DFT results

ωB97X-D3(BJ) run on gaseous TiCl(NH2)⁺, doublet, cation of: amidochlorotitanium finished: E_ZPE = 0.710 eV, lowest harmonic wavenumber ν̃_min = 126 cm-1, largest harmonic wavenumber = 3583 cm-1
ωB97M-V/SMD//B3LYP-D4 with no outer waters run on water-solvated anion C6H7O7⁻, singlet, protonated at alcohol O and carboxyl O ×2; ligand, in any protonation state: citrate finished: HOMO energy = -9.639 eV, lowest virtual orbital energy ε_L (possibly a diffuse state) = 0.907 eV, implicit-solvent free energy of solvation = -311.9 kJ mol⁻¹, μ (center-of-mass origin) = 9.25 D
r2SCAN+rVV10 run on hydrogenated amorphous silicon, with 10% H (modelled as H12Si108), one H2O molecule, at one cell's lowest site, centred 2.69 Å from the nearest atom of the undisturbed glass, closest contact H to H 1.89 Å, at rest (remark: a learned potential made the glass; for the intact gas, which may also react with the glass) finished: 7th highest harmonic frequency of the guest (host atoms fixed) = 110 cm-1, 8th highest harmonic frequency of the guest (host atoms fixed) = 80 cm-1
DFT (PBEsol) run on Zn at the Σ19 (116)[1-10] symmetric tilt grain boundary in bcc Mo, one solute atom per 0.61 nm² (remark: only its sign in r2SCAN was checked against measurements) finished: Rice-Wang strengthening energy per solute atom (positive = strengthening, negative = embrittling), solute left at its as-cleaved site = -0.76 eV
DFT (r2SCAN) run on non-crystalline In–Ga–Zn oxide with [In]:[Ga]:[Zn] = 4:1:1, O atom (bonded to 2 In and 1 Ga; 3.94 Å from the defect) at interstitial H (charge +1; as a hydroxyl; nearest metals In at 2.4 Å, In at 2.6 Å, In at 2.7 Å, Zn at 2.7 Å and In at 3.1 Å) (remark: such values missed their lab check; a learned potential made the glass) finished: ¹⁷O C_Q = 5.31 MHz, asymmetry parameter η of the electric field gradient tensor = 0.01
r2SCAN+SOC + Boltzmann transport with a constant mean free path run on tetragonal Au2Be (space group I4/mmm, No. 139), r2SCAN structure (remark: the same calculation in r2SCAN missed its lab check; the mean Hall coefficient's sign depends on the scattering that is assumed) finished: ordinary R_H at 295 K (H ∥ a, low-field limit, negative if electron-like) = -0.590 ×10⁻¹⁰ m³/C, ordinary part of the weak-field Hall coefficient at 295 K for H//c (R_H < 0 if electron-like) = -0.240 ×10⁻¹⁰ m³/C, directionally averaged low-field Hall coefficient R_0 at T = 295 K = -0.474 ×10⁻¹⁰ m³/C
harmonic transition-state theory on optB88-vdW//rev-vdW-DF2 run on the reaction Ta(CH3O)3* → Ta(CH3O)2* + CH3O* on Si-terminated TaSi2(10-12) (remark: the same calculation in rev-vdW-DF2 missed its lab check on barriers; the surface itself rearranges; only an estimate, as no saddle converged) finished: log10(k_f/s⁻¹) at 200 °C = 6.5, log10(k_f/s⁻¹) at 300 °C = 7.6, log10(k_f/s⁻¹) at 400 °C = 8.5, log10 of the reverse rate constant in s⁻¹ at 300 °C, per site at unit coverages = 5.1
harmonic transition-state theory on rev-vdW-DF2 run on the reaction Ir(CH2CHCHCH2)* → Ir* + CH2CHCHCH2* on Ir(111) (remark: this method missed its lab check on barriers) finished: log10(k_f/s⁻¹) at 200 °C = 0.6, log10(k_f/s⁻¹) at 300 °C = 2.4, log10(k_f/s⁻¹) at 400 °C = 3.7, log10 of the reverse rate constant in s⁻¹ at 300 °C, per site at unit coverages = 7.4
RPBE on rescaled r2SCAN geometries run on hexagonal MoP (space group P-6m2, No. 187), suspended (0001)-oriented film, 1.43 nm in thickness,, 9 atomic layers, both faces Mo-terminated (remark: this method missed its lab check on elements' work functions) finished: work function Φ = 3.92 eV
B2GP-PLYP-D3(BJ)//ωB97X-D3(BJ) run on gas-phase dissociative ionization e⁻ + MoO2(OMe) → MoO2 + OCH3⁺ (rearranged) + 2 e⁻ (remark: not checked against measurements) finished: thermochemical threshold E_th(0 K) = 11.71 eV
r2SCAN+rVV10 run on freestanding (111)-oriented ZrO2 thin film 5 cation layers thick, cut from the ferroelectric orthorhombic Pca2_1 phase, polar axis c, with 2 × (O replaced by 2 F) on each face per 46 Å² cell (remark: the same calculation in HSE06 missed its lab check; it may have no barrier to the lower form; only metastable; the k-mesh can miss a band edge) finished: ionisation potential from the bulk valence band maximum at the positively polarised face = 8.25 eV, depth of the bulk valence band maximum below the vacuum level of the negative polar face = 9.55 eV
LAK on r2SCAN geometries run on amorphous InGaZnO4 of low density (5.24 g/cm³), In atom (neighbours O at 2.04, 2.09, 2.10 and 2.10 Å; nearest metal Zn at 3.21 Å; 4.87 Å from the defect) at an O vacancy (charge +1; the missing O was bonded to 1 Ga and 2 Zn; nearest metals Ga at 1.9 Å, Zn at 2.3 Å, Zn at 2.3 Å, Zn at 3.1 Å and In at 3.7 Å) (remark: a learned potential made the glass; this form is never the stable one in HSE06) finished: l = 0 component of the spin population in the atom's PAW augmentation sphere = 0.002 electrons, on-site p spin magnetisation within the PAW radius = 0.001 electrons, atomic d spin population ρ_d within the PAW radius = 0.000 electrons
r2SCAN-D4//PBE0-D3(BJ) run on gas-phase reaction AlCl2(OiPr) → AlCl2 + OiPr (remark: not checked against measurements) finished: bond dissociation enthalpy at 298 K = 448.8 kJ mol⁻¹
r2SCAN+rVV10 run on dried a-SiO2 with strained, exposed Si atoms and 1.4 free OH groups per nm², surface Si atom (bonded to 5 O; 2.0 Å below the adsorbate-free surface's top heavy atom) beside reacted SiPh(OMe)3 (split into C8H11O2Si (on O) and CH3O (on Si)), coverage 0.69 per nm² (remark: one small patch, and a learned potential made the glass; the surface is metastable, as it has a lower form; other products may be lower) finished: shortest Si–O bond = 1.68 Å, longest Si–O bond length = 2.01 Å
B2GP-PLYP-D3(BJ)//ωB97X-D3(BJ) run on gaseous Co(SiCl3)(CO)2, name: dicarbonyl(trichlorosilyl)cobalt (remark: not checked against measurements; a ground state's spin is unsure; spin-contaminated) finished: ionization energy (adiabatic) = 7.19 eV, EA_adiab = 2.36 eV
PBE0-D3(BJ)//ωB97X-D3(BJ) run on the gas-phase ion-pair formation e⁻ + IrF3Cl → IrF2Cl⁺ + F⁻ + e⁻ (remark: not checked against measurements; a ground state's spin is unsure) finished: thermochemical threshold E_th(0 K) = 10.57 eV
transition-state theory on optB88-vdW//r2SCAN+rVV10 run on clean ruthenium (0001) surface, reaction C3H7O* → C3H6 + O* + H* at a full inhibitor layer of isopropanol (bound by iPrOH → C3H7O* + ½ H2; 3.8 per nm²), 1.57 nm² cell (remark: r2SCAN+rVV10 missed its lab check on layers' densities and losses; the saddle may be that of another motion; with estimated vibrations) finished: log10 of the forward reaction rate constant in s⁻¹, T = 250 °C = 4.2
DFT (PBEsol) run on wurtzite AlN with Mg on 25% of the cation sites and Zr on 25% of the cation sites, with the dopants filling whole columns along c, stress-free, Al24Mg12Zr12N48 cell, single domain (remark: the same calculation in r2SCAN+rVV10 missed its lab check) finished: piezoelectric modulus d33 = 30.2 pm/V, piezoelectric modulus d31 = -10.7 pm/V, piezoelectric modulus d15 = -2.4 pm/V, piezoelectric strain coefficient d33,f of a laterally clamped film, along c = 16.46 pm/V
r2SCAN (VASP) run on cubic InP (space group F-43m, No. 216), carbon on a phosphorus site at a coherent twin boundary (CTB) on (111), a rotation twin, charge -1 (remark: not checked against measurements; uncertain by about 0.005 eV from the potential step across the fault) finished: dopant segregation energy at the site closest to the fault plane, taken from the side of the polar fault with the lower dopant energy, negative values meaning segregation is favored = 0.026 eV, minimum segregation energy over sites near the planar fault, for the side of the polar fault on which the defect has the lower energy, negative if bound to the fault = 0.011 eV
CCSD(T)//ωB97X-D3(BJ) run on dissociative (e,2e) reaction of gas-phase MoClBr2 leading to neutral MoClBr and the Br⁺ ion (remark: not checked against measurements) finished: thermochemical threshold E_th(0 K) = 14.97 eV
r2SCAN+rVV10 run on layered hexagonal (held flat) AlN with O on 6.25% of anion sites and compensating vacancies on 2.08% of cation sites, stress-free, Al47N45O3 cell (remark: not checked against measurements) finished: energy relative to the wurtzite phase = 198.4 meV per formula unit
r2SCAN+rVV10 run on wurtzite AlN with Sc on 16.7% of the cation sites, with the dopants filling whole columns along c, stress-free, Al40Sc8N48 cell, single domain finished: frozen-ion piezoelectric constant e33 = -0.46 C/m², ion-relaxation contribution to e33 = 2.46 C/m², clamped-ion component C33 of the elastic tensor = 417 GPa
rev-vdW-DF2 on r2SCAN+rVV10 geometries run on Hf2Si2O5N2 with an amorphous structure, reaction Si-O + H2O → Si-OH + H-O of one molecule with one Si-O bond, at one 1.7 Å bond picked as typical, with the attacked Si bonded to 3 O and 1 N, and the leaving O to 2 Si and 1 Hf at angles of 121° and 127° to the bond (remark: barely checked against measurements; a learned potential made the glass; other bonds change too; probably about 0.2 eV too low, to judge by coupled cluster on molecules; the search is unsure in glasses with a metal) finished: saddle-point energy (isolated molecule + pristine glass taken as zero) = 2.08 eV
DFT (r2SCAN) run on amorphous InGaO_x (In/Ga = 1/1), O atom (bonded to 3 In and 1 Ga; 3.84 Å from the defect) at interstitial H (charge +1; as a hydroxyl; nearest metals In at 2.6 Å, In at 2.7 Å, Ga at 2.8 Å, In at 2.8 Å and Ga at 2.9 Å) (remark: such values missed their lab check; a learned potential made the glass) finished: ¹⁷O C_Q = 2.41 MHz, asymmetry parameter η of the electric field gradient tensor = 0.14
hybrid DFT (HSE06) run on diamond cubic Si (space group Fd-3m, No. 227), B–Mn defect pair (B_Si–Mn_i), charge 0, spin 2, about Cs symmetry, nucleus: Si with 4 Si at 2.35 to 2.42 Å and 1 Mn at 2.81 Å, 2.81 Å from the atom with the most spin, mean of 2 alike (remark: the isotropic part lacks core polarization) finished: ²⁹Si isotropic hyperfine coupling constant = -4.81 MHz, ²⁹Si anisotropic hyperfine parameter b (with A∥ = a + 2b) = 0.49 MHz
r2SCAN-D4//PBE0-D3(BJ) run on gas-phase reaction Sn(vinyl)Cl3 → SnHCl3 + C2H2 (remark: not checked against measurements) finished: enthalpy change of the reaction at 298 K = 182.6 kJ mol⁻¹
PBE0-D3(BJ) run on gas-phase reaction Ga(CH2SiMe3)Cl2 → GaCl2 + CH2SiMe3 (remark: not checked against measurements) finished: bond dissociation enthalpy at 298 K = 313.6 kJ mol⁻¹, reaction entropy change at 298 K, 1 bar = 187 J/(mol K)
r2SCAN+rVV10 on rescaled PBEsol geometries run on RuAl (space group Pm-3m), (401) surface, unreconstructed, vicinal to Al-ended (100), second lowest-energy edge termination in PBEsol at midway chemical potentials, whose least coordinated atom is Al with 8 neighbours, with 0.5 fewer Al atoms per period than the crystal and its terraces would have (remark: not checked against measurements) finished: workfunction = 3.89 eV
CCSD(T)//ωB97X-D3(BJ) run on gas-phase ion-pair dissociation e⁻ + GeH3F → GeH3⁺ + F⁻ + e⁻ (remark: not checked against measurements) finished: thermochemical threshold E_th(0 K) = 10.01 eV
r2SCAN+rVV10 run on AlMe2Cl adsorbed on AlN(0001), with NH2 on three in four of the top Al atoms and NH3 on the rest, coverage 1.00 per nm², intact (remark: not checked against measurements; the slab has an unscreened polarization field) finished: adsorption energy with respect to 1/2 (AlMe2Cl)2(g) = -0.69 eV
transition-state theory on r2SCAN+rVV10 run on clean tungsten (110) surface, reaction MoCl5 → MoCl4* + Cl*, 1.13 nm² cell, gas at 10 Pa (remark: this method missed its lab check on sticking probabilities; a lower, reacted state exists) finished: Arrhenius activation energy referenced to the adsorbed state at 250 °C = 0.03 eV, base-10 logarithm of the Arrhenius A factor for reaction from the adsorbed precursor state in s⁻¹ at 250 °C = 12.5, lg(k/s⁻¹) for the reaction starting from the adsorbed state, 250 °C = 12.2, log10 of the reverse rate constant in s⁻¹ at 250 °C = 10.4, log10 of the gross forward rate per site in s⁻¹ at 250 °C, not corrected for the reverse reaction = 4.1
optB88-vdW//rev-vdW-DF2 run on SiCl2N(CH3)2* → N(CH3)2* + SiCl2* on Ni/Si-terminated NiSi(111) (remark: the same calculation in rev-vdW-DF2 missed its lab check) finished: E_a from the adsorbed reactant = 0.72 eV